Calculated properties

We ran DFT (r2SCAN) on Zn₂AlO₂N (Cmc2₁, orthorhombic) (at T = 300 K) and found that its lattice thermal conductivity is 25 W/(m K), its isotopically pure lattice thermal conductivity is 27 W/(m K), its lattice thermal conductivity in 100 nm grains is 9.5 W/(m K), its lattice thermal diffusivity is 9.5 mm²/s, its isochoric heat capacity is 2.69 MJ/(m³ K) and its heat capacity weighted anharmonic linewidth percent of frequency is 1.0.